First-principles data

compound	symmetry	case	method	result	measured
CuGeSiP3	Cm	-	DFT (r2SCAN)	crystal density 3.85 g/cm3; energy relative to competing phases 7 meV atom⁻¹; energy of cohesion 3.97 eV atom⁻¹; Fermi-level density of states 0.04 per eV per atom	-
PrY7V8O32	I-4	-	DFT (r2SCAN)	crystal density 4.87 g/cm3; energy relative to competing phases 26 meV atom⁻¹	-
β-gallium(III) oxide	-	no spin	DFT (r2SCAN)	crystal density 5.93 g/cm3; energy of cohesion 4.93 eV atom⁻¹	Ga2O3 (C2/m): cohesive energy = 4.94 eV per atom (heats of formation); Ga2O3 (β, C2/m): density = 5.9 g/cm³
RuGa2	Fddd	-	r2SCAN+rVV10	crystal density 9.60 g/cm3; energy relative to competing phases -85 meV atom⁻¹; energy of cohesion 4.71 eV atom⁻¹	-
FeCoGe4	I422	-	DFT (r2SCAN)	crystal density 7.89 g/cm3; energy relative to competing phases 193 meV atom⁻¹; energy of cohesion 4.04 eV atom⁻¹; Fermi-level density of states 0.44 per eV per atom	-
Cu2GeTeS2	Cc	-	DFT (r2SCAN)	crystal density 5.20 g/cm3; energy relative to competing phases 22 meV atom⁻¹; energy of cohesion 3.60 eV atom⁻¹	-
ZnGaON	Pmc21	-	DFT (r2SCAN)	crystal density 5.89 g/cm3; energy relative to competing phases 42 meV atom⁻¹; energy of cohesion 4.10 eV atom⁻¹	-
Y3FeGe3	C2/m	-	DFT (r2SCAN)	crystal density 6.07 g/cm3; energy relative to competing phases 38 meV atom⁻¹; energy of cohesion 4.89 eV atom⁻¹; Fermi-level density of states 0.42 per eV per atom	-
La3N2Cl3	Cmcm	-	r2SCAN+rVV10	crystal density 5.13 g/cm3; energy relative to competing phases 39 meV atom⁻¹; energy of cohesion 5.58 eV atom⁻¹	-
rocksalt barium telluride	Fm-3m	-	DFT (r2SCAN)	crystal density 4.99 g/cm3; energy relative to competing phases -311 meV atom⁻¹; energy of cohesion 4.27 eV atom⁻¹	density = 5.13 g/cm³ (298 K), cohesive energy = 707 kJ/mol (heats of formation)
TaNbO4	C2/m	-	DFT (r2SCAN)	crystal density 8.07 g/cm3; energy relative to competing phases 13 meV atom⁻¹; energy of cohesion 7.16 eV atom⁻¹	-
LaZn3As3	Pnma	-	r2SCAN+rVV10	crystal density 6.31 g/cm3; energy relative to competing phases -48 meV atom⁻¹; energy of cohesion 3.35 eV atom⁻¹	-
Ti15WS32	R-3m	-	r2SCANh	crystal density 3.41 g/cm3; energy relative to competing phases 47 meV atom⁻¹	-
TmCuS2	Pnma	-	r2SCAN+rVV10	crystal density 6.26 g/cm3; energy relative to competing phases -16 meV atom⁻¹	-
Cd4TeS3	I-42m	-	r2SCAN+rVV10	crystal density 5.15 g/cm3; energy relative to competing phases 23 meV atom⁻¹; energy of cohesion 2.83 eV atom⁻¹	-
Tl2SeO4	Pnma	-	DFT (r2SCAN)	crystal density 6.92 g/cm3; energy relative to competing phases -53 meV atom⁻¹; energy of cohesion 3.49 eV atom⁻¹	density = 6.875 g/cm³ (orthorhombic, 298 K)